Calculated properties

Within DFT (PBEsol), tetragonal RuTa (+3.6% uniaxial strain along [100]) is found to have a mean density of states in a window of roughly ±0.2 eV centred on EF of 1.046 states/eV per atom, an avg. Fermi velocity vF of 4.514 10⁵ m/s, an E_strain of 13.08 meV atom⁻¹ and a longitudinal stress in uniaxial tension (+) or compression (−) of 6.274 GPa. Within r2SCAN meta-GGA, CdSSeZn in Pmm2, no. 25 is found to have a me* of 0.14 m0. In3Se2S in Cm was studied in DFT-LDA, where its hole effective mass mh* harmonically averaged over directions equals 0.112 m0. F7Ni3Tl in Imma, no. 74 was studied in PBE+U, where its calculated band gap on the k-point mesh, which may exceed the true gap (0 if below 0.1 eV) equals 3.24 eV. PdPt4 in C2/m, no. 12 (+0.5% biaxial strain in the (001) plane) was studied in MACE-MPA-0 (machine-learned potential), where its E_strain equals 0.506 meV atom⁻¹ and its average in-plane normal stress (+ tensile, − compressive) equals 1.038 GPa. Within DFT (PBE), Al2In3N6Sc in P31m, no. 157 (-2.4% uniaxial strain along [11-20], other dimensions held) (remark: doubtful) is found to have a ⟨ε∞⟩ of 6.392 and a direction-averaged n(0) of 2.528. C5GeSi6 in P31m, no. 157 was studied in r2SCAN meta-GGA, where its volume per atom equals 11.8 Å^3/atom. SSe3Zn4 in Cc, no. 9 was studied in MACE-MPA-0+D3(BJ) (machine-learned potential), where its volume per atom equals 22.0 Å^3/atom. Within SevenNet-0 (machine-learned potential), F4LiSc in R-3m, no. 166 is found to have a stiffness matrix element C44 of 34.71 GPa, a Hill-averaged Poisson ratio of 0.312, a longitudinal acoustic velocity (polycrystalline average) of 5.472 km/s, a transverse elastic wave velocity in the polycrystal of 2.859 km/s and a θD^el of 422.4 K. rock-salt TaC in Fm-3m (+1.5% uniaxial strain along [111], other dimensions held) was studied in PET-OMAD-S (machine-learned potential), where its E_strain equals 3.254 meV atom⁻¹ and its longitudinal stress in uniaxial tension (+) or compression (−) equals 6.425 GPa. cubic perovskite CaHfO3 in Pm-3m, no. 221 was studied in r2SCAN meta-GGA (remark: doubtful), where its average nearest-neighbor distance equals 2.203 Å and its average distance from the Hf site to its 6 nearest neighbors equals 2.034 Å. ErAs in Fm-3m was studied in DFT (PBEsol), where its mean density of states in a window of roughly ±0.2 eV centred on EF equals 8.127 states/eV per atom, its avg. Fermi velocity vF equals 0.401 10⁵ m/s, its degree of spin polarisation around EF equals -95.61 % and its largest local spin magnetic moment μ_spin equals 2.618 Bohr magnetons.